Computed values

[r2SCAN] BiYO in P4/nmm, no. 129 (remark: with spin-orbit coupling): energy above competing phases = 134 meV/atom
[r2SCAN] rock-salt NbC in Fm3̄m, no. 225: mean surface energy of the equilibrium shape = 1.54 J/m², share of the equilibrium shape on its main form of face = 100 %, flatness of the equilibrium shape = 1, elongation of the equilibrium shape = 1, formation energy of a 5 nm particle = -0.476 eV per atom [experiment: mean surface energy = 2.35 J/m²]
[PBEsol] Ti2VSi2 in P4/mbm: shear modulus = 113 GPa, Young's modulus = 277 GPa
[r2SCAN] Sn₂InCd₄Li₈SbTe₁₆ in Pm, no. 6: bulk modulus = 25 GPa